* Mg4TiN4 (magnesium titanium nitride) (No. 2): an optimally tuned hybrid computed bandgap 3.00 eV
* GeSc5Te4 (No. 166): r2SCAN+rVV10 computed bandgap 0.00 eV
* ordered MgTe0.5Se0.5 (No. 160): HSE06 hybrid DFT computed bandgap 2.63 eV
* Ca2Pb3O8 (calcium lead oxide) (No. 166): HSE06 hybrid DFT computed bandgap 2.31 eV